Computed values

## Nb-Mo-Pt-Al compound NbMo₂Pt₂Al₆ (space group Cm, No. 8)
optB88-vdW results
remark: doubtful: it includes the strain energy of another functional's geometry
ΔEf: -0.34 eV/atom

## Mo-W-Pt compound MoWPt₄ (space group C2/m, No. 12), (100)-plane biaxial strain: -0.8%
PET-MAD-S 1.6 (machine-learned potential) results
strain energy: 3.559 meV per atom
⟨σ∥⟩ (tension positive): -4.651 GPa

## CuGeF₆ (space group R3̄, No. 148)
DFT (r2SCAN) results
magnetization M: 0.12 Bohr magnetons per atom

## AuAl3In2Se8 (space group P-4), on the lattice of AgAl3In2Se8
mBJ results
hole eff. mass (directional harmonic avg.): 1.161 m0
median optical transition energy: 5.863 eV

## PbZnSe₂ (lead zinc selenide) (space group P4/mmm, No. 123)
DFT (r2SCAN) results
ΔEf: -0.42 eV/atom

## Sc-Al compound Sc₂Al (space group P6₃/mmc, No. 194)
DFT (r2SCAN) results
atomic volume: 21.3 Å³ per atom

## TiSSe (space group I2₁2₁2₁, No. 24)
DFT-PBEsol results
me*: 1.32 m0

## Fr₃HI₂ (space group P3̄m1, No. 164)
HLE17 results
me*: 0.57 m0

## vanadium monoselenide (VSe) (space group P6₃/mmc, No. 194), (0001)-plane biaxial strain: +1%
DFT (r2SCAN) results
remark: not the ground state
a: 3.827 Å
unit cell dimension c: 6.153 Å
density: 5.529 g/cm^3
average nearest-neighbour interatomic distance: 2.692 Å
shortest V–X distance (X in the first shell): 2.692 Å
longest V–neighbour distance in the first coordination sphere: 3.077 Å
measured: unstrained VSe (NiAs type, P63/mmc): a = 3.66, c = 5.95 Å

## ScGe₂BiTe₅ (space group P3m1, No. 156), (0001)-plane biaxial strain: -3%
evGW0@r2SCAN results
calculated bandgap energy: 0.66 eV

## Hf-Mn-Ga compound Hf₂Mn₃Ga (space group R3̄m, No. 166), P = 10 GPa
DFT-PBEsol results
atomic volume: 13.5 Å³ per atom

## Ba₆GaBiSb (barium gallium bismuth antimonide) (space group P6̄, No. 174)
vdW-DF results
density of states within about 0.2 eV of the Fermi energy: 1.022 states/eV per atom

## Sr-Pt-Sn compound Sr₂Pt₆Sn (space group C2/m, No. 12)
PET-OMat-S (machine-learned potential) results
G_VRH: 42.15 GPa
Hill Young's modulus EH: 113.0 GPa
isotropic Poisson ratio (VRH): 0.341
polycrystalline longitudinal sound velocity: 3.633 km/s
polycrystalline transverse sound velocity: 1.787 km/s
θD^el: 218.4 K

## Cr-Ni compound CrNi₃ (space group Pmmm, No. 47)
MEAM (force field) results
B0: 185 GPa

## Nb-Pt compound NbPt₈ (space group I4/mmm, No. 139)
MACE-MPA-0 (machine-learned potential) results
G_VRH: 77.46 GPa
Hill Young's modulus EH: 211.3 GPa
single-crystal elastic constant C11: 369.0 GPa
single-crystal elastic constant C12: 185.9 GPa
single-crystal elastic constant C13: 223.1 GPa
single-crystal elastic constant C33: 332.5 GPa

## Hg₈S₃O₂SeTe₂ (space group Pmm2, No. 25), lattice fixed to that of Cd₈S₃O₂SeTe₂
DFT-PBEsol results
calculated bandgap energy: 0.00 eV